{"formula": "CuUO4", "sg": "P21/c", "xc": "HSE", "largest sphere-integrated Cu moment magnitude [μB]": 0.74}
{"formula": "MgIn8Sn2", "sg": "C2/m", "xc": "r²SCAN", "ħω_p (intraband, unscreened) [eV]": 4.80, "unscreened plasma energy (minimum over polarisation directions) [eV]": 3.90, "lowest volume plasmon energy Ep [eV]": 11.38, "−Re(ε)/Im(ε) at a wavelength of 633 nm": 0.98, "solar-weighted absorptance of an optically thick sample [%]": 22, "VLT (10 nm film) [%]": 15}
{"formula": "Zr2Rh5In", "sg": "Pbam", "xc": "r²SCAN", "CIE 1976 lightness": 80, "CIELAB a*": 0.00, "CIELAB yellow-blue coordinate b*": -1, "chroma C*": 1}
{"formula": "Cr4GaC2As", "sg": "P-6m2", "xc": "r²SCAN", "plasma frequency [eV]": 2.57, "Fermi-surface rms average of vF [×10⁵ m/s]": 2.88, "product of electrical resistivity ρ and carrier mean free path λ [×10⁻¹⁶ Ω m²]": 23.7, "smallest intraband plasma frequency [eV]": 2.13, "ωp,max [eV]": 2.76, "resistivity × MFP along the best axis [×10⁻¹⁶ Ω m²]": 20.0}